Simulation summary

crystal, space group, case, lab value, functional, remark, ionisation energy [eV]
monoclinic CaWO4(001) surface, P2/c, "top layer O, then O, from the bulk band edges", -, DFT (r2SCAN), -, 7.75
SrIr2P2, P3221, "(0001) surface, ending in Ir over P, from the bulk band edges", -, hybrid DFT (HSE06), -, 4.35
cubic Cs2LiCo(CN)6(110) surface, Fm-3m, "top layer 2 N, then 2 C, from the bulk band edges", -, DFT (r2SCAN), -, 8.04
orthorhombic SrSn4Te5(011) surface, Immm, "top layer half a layer of Te, then Sn, Te, Sn, Te and Sr, from the bulk band edges", -, r2SCAN+rVV10, -, 4.50
hexagonal Cs2S2O6(10-10) surface, P63mc, "top layer Cs (out of CsS2), then O, 2 O, 2 S (out of CsS2) and 2 O, from the bulk band edges", -, hybrid DFT (HSE06), -, 6.50
orthorhombic Ba2MnS3(101) surface, Pnma, "top layer Ba, then 2 S and BaS, from the bulk band edges", -, r2SCAN+rVV10, -, 3.16
monoclinic Sr2FeTaO6(001) surface, P21/c, "top layer 2 O, then FeTa, from the bulk band edges", -, hybrid DFT (HSE06), -, 7.01
monoclinic C16H14CaN2O4(010) surface, C2/c, "top layer 2 H, then 2 H and C2N2, from the bulk band edges", -, r2SCAN+rVV10, -, 5.92
tetragonal ThGeO4(101) surface, I41/a, "top layer O, then Ge, from the bulk band edges", -, hybrid DFT (HSE06), -, 8.52
tetragonal KSn2Cl5(001) surface, I4/mcm, "top layer half a layer of K, then 2 Cl, from the bulk band edges", -, r2SCAN+rVV10, -, 5.36
rhombohedral CaVO2(21-34) surface, R-3m, "top layer CaVO2, then CaVO2, from the bulk band edges", -, hybrid DFT (HSE06), -, 2.82
half-Heusler TiPtSn, F-43m, "(100) surface, ending in Pt over TiSn, from the bulk band edges", -, hybrid DFT (HSE06), -, 5.03
orthorhombic PbS(011) surface, Pnma, "top layer Pb, then S, from the bulk band edges", PbS (Fm-3m): ionisation energy = 5 eV (photoemission threshold), hybrid DFT (HSE06), -, 4.98
cubic double perovskite Ba2YTaO6(100) surface, -, "top layer YTaO4, then O, from the bulk band edges", -, hybrid DFT (HSE06), -, 6.12
chalcopyrite Ga0.5Al0.5N(102) surface, -, "top layer GaAlN2, then GaAlN2, from the bulk band edges", -, hybrid DFT (HSE06), -, 6.73
monoclinic Nb15MoO40F(10-1) surface, C2, "top layer O, then Nb (out of NbO), O, O (out of NbO), Nb (out of NbO), O, O (out of NbO), O, Nb (out of NbO), O, O (out of NbO), O and Nb, from the bulk band edges", -, DFT (r2SCAN), -, 6.63
Ba2In2O5, Pmm2, "(010) surface, ending in half a plane of InO2 over Ba, from the bulk band edges", -, DFT (r2SCAN), -, 5.42
monoclinic Hf2(AsO4)2(SO4), Cc, "(010) surface, top layer half a layer of Hf, then O, 3 O, 2 O, 2 O, AsS, 3 O and O, from the bulk band edges", -, hybrid DFT (HSE06), -, 9.30
tetragonal Ba3SiO5(100) surface, I4/mcm, "top layer Ba, then 2 O, from the bulk band edges", -, DFT (r2SCAN), -, 3.36
tetragonal Hf2Pt2InSb(001) surface, I-42d, "top layer half a layer of Pt, then Hf2InSb, from the bulk band edges", -, hybrid DFT (HSE06), -, 4.74
calcite-type InBO3(10-14) surface, -, "top layer O, then InBO, from the bulk band edges", -, DFT (r2SCAN), -, 7.66
LaMg2NbN4, Pmn21, "(230) surface, ending in half a plane of La2Mg4Nb2N6 over N, from the bulk band edges", -, DFT (r2SCAN), -, 3.31
TlDyTe2, R-3m, "(01-12) surface, ending in Te over TlDy, from the bulk band edges", -, r2SCAN+rVV10, 4f levels left out, 4.86
tetragonal Ag3Hg2In3Te8(110) surface, P-4, "top layer AgHg2InTe4, then Ag2In2Te4, from the bulk band edges", -, hybrid DFT (HSE06), -, 5.42